1. a-HfO₂ (6.7 OH/nm²), reaction [C5H7O2]* + Hf(MeCp)2Me2 → Me* + [C5H7O2]Hf(MeCp)2Me* (Hf(MeCp)2Me2 = dimethylbis(methylcyclopentadienyl)hafnium) at a full inhibitor layer of acetylacetone (enol) (bound by Hacac + OH* → C5H7O2* + H2O; 3.3 per nm²), A = 1.19 nm² per cell: HSE06-D3(BJ)//r2SCAN+rVV10 (remark: not checked against measurements; from a constrained structure, not a true saddle; one patch of a glass that a learned potential made) E_TS relative to the separated reactants 2.25 eV, ΔE‡ (from the adsorbed state) 3.03 eV
2. bare TiN(100) surface, reaction [C6H6N]* + Mo(MeCp)(CO)2(NO) → [C6H6N]Mo(MeCp)(CO)(NO)* + CO (Mo(MeCp)(CO)2(NO) = dicarbonyl(methylcyclopentadienyl)(nitrosyl)molybdenum) at a full inhibitor layer of aniline (bound by aniline → C6H6N* + ½ H2; 4.5 per nm²), less one molecule per cell,, 10 Pa gas pressure, 1.78 nm² cell: transition-state theory on rev-vdW-DF2//r2SCAN+rVV10 (remark: not checked against measurements; from a constrained structure, not a true saddle; its electronic state is in doubt; with estimated vibrations) log10 of the net rate per site in s⁻¹ at 150 °C, for this reaction in the absence of competing ones -17.5, log10 of the net rate per site in s⁻¹ at 250 °C, for this reaction in the absence of competing ones -14.8, log10 of the net rate per site in s⁻¹ at 350 °C, for this reaction in the absence of competing ones -13.0
3. a-SiO₂ (4.1 OH/nm²), reaction [C8H17O3P]H* + HfCp(NMe2)3 → [C8H17O3P]Hf(C5H5)(NMe2)2* + HNMe2 (HfCp(NMe2)3 = (cyclopentadienyl)tris(dimethylamido)hafnium) at a full inhibitor layer of octylphosphonic acid (bound by OctPO3H2 + OH* → PC8H18O3* + H2O; 4.1 per nm²), A = 1.45 nm² per cell: optB88-vdW//r2SCAN+rVV10 (remark: not checked against measurements; from a constrained structure, not a true saddle; one patch of a glass that a learned potential made; the slab has a lower form) E_TS relative to the separated reactants 3.73 eV, ΔE‡ (from the adsorbed state) 4.70 eV
4. clean Cu(111), reaction Hf(NMe2)4 → Hf(NMe2)3* + NMe2* (Hf(NMe2)4 = tetrakis(dimethylamido)hafnium) at a full inhibitor layer of isopropanol (bound by iPrOH → C3H7O* + ½ H2; 3.4 per nm²), 10 Pa gas pressure, 1.48 nm² cell: transition-state theory on r2SCAN+rVV10 (remark: not checked against measurements; from a constrained structure, not a true saddle; the inhibitors move aside, over an unknown barrier; the product can fall back, so it assumes a further step that takes 1 s; with estimated vibrations) log10 of the net rate per site in s⁻¹ at 150 °C, for this reaction in the absence of competing ones -34.6, log10 of the net rate per site in s⁻¹ at 250 °C, for this reaction in the absence of competing ones -31.5, log10 of the net rate per site in s⁻¹ at 350 °C, for this reaction in the absence of competing ones -29.4
5. clean W(110), reaction [C4H9S]* + HfCp2Me2 → Me* + [C4H9S]Hf(C5H5)2Me (HfCp2Me2 = bis(cyclopentadienyl)dimethylhafnium) at a full inhibitor layer of butanethiol (bound by BuSH → C4H9S* + ½ H2; 6.1 per nm²), less one molecule per cell,, A = 1.48 nm² per cell: rev-vdW-DF2//r2SCAN+rVV10 (remark: not checked against measurements; from a constrained structure, not a true saddle; the reference layer relaxed to a lower form) E_TS relative to the separated reactants 4.58 eV, ΔE‡ (from the adsorbed state) 5.09 eV
6. bare Ru(0001), reaction HfCp2Me2 → C12H15Hf* + H* (by C-H scission; HfCp2Me2 = bis(cyclopentadienyl)dimethylhafnium) at a full inhibitor layer of aniline (bound by aniline → C6H6N* + ½ H2; 1.9 per nm²), less one molecule per cell,, 1.57 nm² cell, gas at 10 Pa: transition-state theory on rev-vdW-DF2//r2SCAN+rVV10 (remark: not checked against measurements; assumes that the H is carried off; with estimated vibrations) log10 of the net rate per site in s⁻¹ at 150 °C, for this reaction in the absence of competing ones 4.1, log10 of the net rate per site in s⁻¹ at 250 °C, for this reaction in the absence of competing ones 4.1, log10 of the net rate per site in s⁻¹ at 350 °C, for this reaction in the absence of competing ones 3.8